Calculated properties

According to G₀W₀@r²SCAN, sodium tripolyphosphate in C2/c has a calculated min. direct gap (G0W0, incl. SOC) of 8.80 eV and a calculated ΔEg (direct minus fundamental, SOC-corrected G0W0) of 0.16 eV.

According to G₀W₀@r²SCAN (with r²SCAN's spin-orbit coupling added), zinc-blende aluminum arsenide has a calculated min. direct gap (G0W0, incl. SOC) of 3.17 eV and a calculated ΔEg (direct minus fundamental, SOC-corrected G0W0) of 0.83 eV.

According to G₀W₀@r²SCAN (with r²SCAN's spin-orbit coupling added), melilite-type Na2O7V2Zn has a calculated min. direct gap (G0W0, incl. SOC) of 6.03 eV and a calculated ΔEg (direct minus fundamental, SOC-corrected G0W0) of 0.00 eV.

According to G₀W₀@r²SCAN (with r²SCAN's spin-orbit coupling added), P2SrZn2 in P-3m1 has a calculated min. direct gap (G0W0, incl. SOC) of 1.87 eV and a calculated ΔEg (direct minus fundamental, SOC-corrected G0W0) of 0.22 eV.

According to G₀W₀@r²SCAN (with r²SCAN's spin-orbit coupling added), NaNb2O4(AsO4) in P21/c has a calculated min. direct gap (G0W0, incl. SOC) of 4.94 eV and a calculated ΔEg (direct minus fundamental, SOC-corrected G0W0) of 0.02 eV.

At the G₀W₀@r²SCAN (with r²SCAN's spin-orbit coupling added) level, CsGeSe3 in P-1 shows a calculated min. direct gap (G0W0, incl. SOC) of 2.98 eV and a calculated ΔEg (direct minus fundamental, SOC-corrected G0W0) of 0.02 eV.

According to G₀W₀@r²SCAN (with r²SCAN's spin-orbit coupling added), Bi16O40S7Si in P1 has a calculated min. direct gap (G0W0, incl. SOC) of 3.66 eV and a calculated ΔEg (direct minus fundamental, SOC-corrected G0W0) of 0.10 eV.

At the G₀W₀@r²SCAN (with r²SCAN's spin-orbit coupling added) level, Cd4SSe3 in Pmm2 shows a calculated min. direct gap (G0W0, incl. SOC) of 1.73 eV and a calculated ΔEg (direct minus fundamental, SOC-corrected G0W0) of 0.00 eV.

At the G₀W₀@r²SCAN level, α-boron in R-3m shows a calculated min. direct gap (G0W0, incl. SOC) of 2.48 eV and a calculated ΔEg (direct minus fundamental, SOC-corrected G0W0) of 0.38 eV.

According to G₀W₀@r²SCAN (with r²SCAN's spin-orbit coupling added), In5Se7Tl in P21/m has a calculated min. direct gap (G0W0, incl. SOC) of 0.95 eV and a calculated ΔEg (direct minus fundamental, SOC-corrected G0W0) of 0.00 eV.

At the G₀W₀@r²SCAN (with r²SCAN's spin-orbit coupling added) level, HgRb2Se2 in Pbam shows a calculated min. direct gap (G0W0, incl. SOC) of 3.59 eV and a calculated ΔEg (direct minus fundamental, SOC-corrected G0W0) of 0.04 eV.

At the G₀W₀@r²SCAN (with r²SCAN's spin-orbit coupling added) level, Mg2CdSe3 in Cc shows a calculated min. direct gap (G0W0, incl. SOC) of 3.39 eV and a calculated ΔEg (direct minus fundamental, SOC-corrected G0W0) of 0.00 eV.

According to G₀W₀@r²SCAN (with r²SCAN's spin-orbit coupling added), O5SiW in P4/n has a calculated min. direct gap (G0W0, incl. SOC) of 5.54 eV and a calculated ΔEg (direct minus fundamental, SOC-corrected G0W0) of 0.29 eV.

According to G₀W₀@r²SCAN (with r²SCAN's spin-orbit coupling added), GaK2NaP2 in Ibam has a calculated min. direct gap (G0W0, incl. SOC) of 2.47 eV and a calculated ΔEg (direct minus fundamental, SOC-corrected G0W0) of 0.00 eV.

At the G₀W₀@r²SCAN (with r²SCAN's spin-orbit coupling added) level, Ag2BeSiTe4 in I-4 shows a calculated min. direct gap (G0W0, incl. SOC) of 1.87 eV and a calculated ΔEg (direct minus fundamental, SOC-corrected G0W0) of 0.13 eV.

According to G₀W₀@r²SCAN (with r²SCAN's spin-orbit coupling added), BiInS in C2/m has a calculated min. direct gap (G0W0, incl. SOC) of 0.65 eV and a calculated ΔEg (direct minus fundamental, SOC-corrected G0W0) of 0.00 eV.